Simulation summary

[HSE06 on r2SCAN geometries] amorphous oxide with a metal composition of In:Ga:Zn = 1:1:4, O atom (bonded to 4 Zn; 3.90 Å from the defect) at interstitial H (charge -1; as H on metal; nearest metals Zn at 1.7 Å, Zn at 1.7 Å, In at 2.8 Å, Ga at 3.0 Å and Zn at 3.4 Å) (remark: such values missed their lab check; a learned potential made the glass; usually not the lowest form at this charge; the sign means little, as η is near 1): quadrupole coupling C_Q of ¹⁷O = 3.56 MHz